r²SCAN predicts that Ag<sub>3</sub>RhSc<sub>4</sub> [#123] has a density of states within about 0.2 eV of the Fermi level of 0.779 states/eV per atom.
HSE06 gives NbRh [#51] a density of states within about 0.2 eV of the Fermi level of 0.706 states/eV per atom and a mean Fermi velocity of 5.127 10⁵ m/s.
r2SCAN+SOC gives Ti2NbAl [P4/mmm] (on the lattice of Ti2MoAl) a density of states within about 0.2 eV of the Fermi level of 0.953 states/eV per atom and a mean Fermi velocity of 3.688 10⁵ m/s.
PBEsol predicts that MoTi<sub>3</sub> [#74] (remark: doubtful: the average over energy may be far from the value at the Fermi level itself, and can even change the other way) has a density of states within about 0.2 eV of the Fermi level of 1.425 states/eV per atom.
HSE06 predicts that Ru<sub>2</sub>Y<sub>3</sub>Zn<sub>4</sub> [#12] has a density of states within about 0.2 eV of the Fermi level of 0.447 states/eV per atom.
LDA gives Cd<sub>3</sub>MnPt<sub>4</sub> [#47] (constrained to the MnPt<sub>4</sub>Zn<sub>3</sub> lattice) a density of states within about 0.2 eV of the Fermi level of 0.274 states/eV per atom, a spin polarisation near the Fermi level of -8.08 % and a largest spin moment on one atom of 3.607 μB.
PBEsol gives Hf2Co3Ni4 [C2/m] (-1.6% biaxial strain in the (010) plane) a density of states within about 0.2 eV of the Fermi level of 0.919 states/eV per atom, a spin polarisation near the Fermi level of -20.97 %, a largest spin moment on one atom of 0.890 μB, an energy relative to the unstrained cell of 7.101 meV/atom and a mean in-plane stress, positive in tension of -5.810 GPa.
HSEsol predicts that Ag<sub>3</sub>Al<sub>5</sub>IrPt [#99] has a density of states within about 0.2 eV of the Fermi level of 0.235 states/eV per atom.
PBEsol predicts that L12 Fe<sub>3</sub>Ga [#221] (uniaxially strained by +1% along [110]) has a density of states within about 0.2 eV of the Fermi level of 0.481 states/eV per atom, a mean Fermi velocity of 2.804 10⁵ m/s, a spin polarisation near the Fermi level of -25.23 %, a largest spin moment on one atom of 2.391 μB, an energy relative to the unstrained cell of 0.432 meV/atom and a uniaxial stress, positive in tension of 1.238 GPa. When unstrained Fe3Ga (Fm-3m) is measured, the ordered moment is 2.18 μB (for Fe, 298 K, site D).
r²SCAN predicts that ordered NaSi<sub>0.75</sub>Ge<sub>0.25</sub> [#25] (+1% (010) biaxial strain, out-of-plane dimension fixed) has a density of states within about 0.2 eV of the Fermi level of 0.262 states/eV per atom, an energy relative to the unstrained cell of 1.453 meV/atom and a mean in-plane stress, positive in tension of 0.899 GPa.
PBEsol predicts that Au<sub>3</sub>In [#139] has a density of states within about 0.2 eV of the Fermi level of 0.305 states/eV per atom and a mean Fermi velocity of 10.80 10⁵ m/s.
HSE06 predicts that Au<sub>4</sub>Ti [#87] ((001) in-plane biaxial strain of +1%) (remark: doubtful: the average over energy may be far from the value at the Fermi level itself, and can even change the other way) has a density of states within about 0.2 eV of the Fermi level of 0.292 states/eV per atom.